Compound; Symmetry; Theory; Result; experiment
Ba2GeS4; Pnma, No. 62; r2SCAN; "density 4.10 g/cm³; energy above competing phases 18 meV/atom; cohesive energy 4.52 eV/atom"; density = 4.15 g/cm³ (orthorhombic)
La2Mg3Ag9; C222; r2SCAN; "density 7.62 g/cm³; energy above competing phases -6 meV/atom; cohesive energy 3.03 eV/atom; states at Fermi level 0.45 per eV per atom"; -
nordenskiöldine (CaSnB2O6); -; r2SCAN; "density 4.17 g/cm³; energy above competing phases -16 meV/atom; cohesive energy 6.11 eV/atom"; density = 4.2 g/cm³ (nordenskiöldine)
IrCeSiN; P4/nmm, No. 129; r2SCAN; "density 9.66 g/cm³; energy above competing phases -71 meV/atom; cohesive energy 6.53 eV/atom; states at Fermi level 0.36 per eV per atom"; -